{"formula": "ZrNbB4", "sg": "Immm", "xc": "PBE", "calculated bandgap [eV]": 0.00}